DFT results

Formula & Method & Remark & Result \\
\hline
film of BaMg$_{2}$P$_{2}$(0001) on BaMg$_{2}$As$_{2}$(0001), fit 3 & r²SCAN+rVV10 with HSE06 band edges & - & VBO (BaMg$_{2}$P$_{2}$ − BaMg$_{2}$As$_{2}$) -0.511 eV; CBO (BaMg$_{2}$P$_{2}$ − BaMg$_{2}$As$_{2}$) -0.328 eV \\
film of CdP$_{2}$(110) on Cu$_{2}$SnS$_{3}$(010) & r²SCAN+rVV10 with HSE06 band edges & - & VBO (CdP$_{2}$ − Cu$_{2}$SnS$_{3}$) -0.786 eV; CBO (CdP$_{2}$ − Cu$_{2}$SnS$_{3}$) 0.729 eV \\
film of NdPO$_{4}$(001) on YNiBi(110) & r²SCAN+rVV10 with HSE06 band edges & 4f levels left out & VBO (NdPO$_{4}$ − YNiBi) -5.17 eV; CBO (NdPO$_{4}$ − YNiBi) 2.12 eV \\
film of CeO$_{2}$(110) on Cu$_{3}$VS$_{4}$(110) & r²SCAN+rVV10 with HSE06 band edges & - & VBO (CeO$_{2}$ − Cu$_{3}$VS$_{4}$) -2.08 eV; CBO (CeO$_{2}$ − Cu$_{3}$VS$_{4}$) -0.602 eV \\
film of NbRuSb(110) on GaSb(110) & r²SCAN+rVV10 with HSE06 band edges & - & VBO (NbRuSb − GaSb) -0.0121 eV; CBO (NbRuSb − GaSb) 0.367 eV \\
film of hexagonal MoTe$_{2}$(0001) on AlInAs$_{2}$(001) [zincblende (100)] & r²SCAN+rVV10 with HSE06 band edges & - & VBO (MoTe$_{2}$ − AlInAs$_{2}$) -0.485 eV; CBO (MoTe$_{2}$ − AlInAs$_{2}$) -0.674 eV \\
film of NaLuS$_{2}$(10$\bar{1}$4) on CuAlS$_{2}$(110) & r²SCAN+rVV10 with HSE06 band edges & - & VBO (NaLuS$_{2}$ − CuAlS$_{2}$) -1.14 eV; CBO (NaLuS$_{2}$ − CuAlS$_{2}$) -1.02 eV \\
Fm-3m SrF2(110) on I-42d CuGaSe2(101), fit 2 & r²SCAN+rVV10 with HSE06 band edges & - & VBO (SrF$_{2}$ − CuGaSe$_{2}$) -4.50 eV; CBO (SrF$_{2}$ − CuGaSe$_{2}$) 3.20 eV \\
Fm-3m PbTe(111) on F-43m InP(111)A, fit 3 & r²SCAN+rVV10 with HSE06 band edges & - & VBO (PbTe − InP) 0.177 eV; CBO (PbTe − InP) -0.820 eV \\
film of AgInSe$_{2}$(101) on CaPdF$_{6}$(01$\bar{1}$2) & r²SCAN+rVV10 with HSE06 band edges & - & VBO (AgInSe$_{2}$ − CaPdF$_{6}$) 3.46 eV; CBO (AgInSe$_{2}$ − CaPdF$_{6}$) -0.0942 eV \\
F-43m SiC(110) on I-42d AgAlTe2(101), fit 2 & r²SCAN+rVV10 with HSE06 band edges & - & VBO (SiC − AgAlTe$_{2}$) -1.64 eV; CBO (SiC − AgAlTe$_{2}$) -1.37 eV \\
film of BAsO$_{4}$(100) on BaSe(100) & r²SCAN+rVV10 with HSE06 band edges & - & VBO (BAsO$_{4}$ − BaSe) -4.81 eV; CBO (BAsO$_{4}$ − BaSe) -0.729 eV \\
film of SiSe$_{2}$(010) on Sr$_{2}$Ta$_{2}$O$_{7}$(010) & r²SCAN+rVV10 with HSE06 band edges & - & VBO (SiSe$_{2}$ − Sr$_{2}$Ta$_{2}$O$_{7}$) 0.926 eV; CBO (SiSe$_{2}$ − Sr$_{2}$Ta$_{2}$O$_{7}$) -0.775 eV \\
film of Si$_{2}$CN$_{4}$(100) on TiO$_{2}$(100) [P4$_{2}$/mnm] & r²SCAN+rVV10 with HSE06 band edges & - & VBO (Si$_{2}$CN$_{4}$ − TiO$_{2}$) 0.975 eV; CBO (Si$_{2}$CN$_{4}$ − TiO$_{2}$) 3.37 eV \\
film of SrIn$_{2}$P$_{2}$(0001) on MgTe(11$\bar{2}$0) & r²SCAN+rVV10 with HSE06 band edges & - & VBO (SrIn$_{2}$P$_{2}$ − MgTe) 1.61 eV; CBO (SrIn$_{2}$P$_{2}$ − MgTe) -0.497 eV \\
film of SrZn$_{2}$P$_{2}$(0001) on InP(111)B & r²SCAN+rVV10 with HSE06 band edges & - & VBO (SrZn$_{2}$P$_{2}$ − InP) 0.342 eV; CBO (SrZn$_{2}$P$_{2}$ − InP) 0.406 eV \\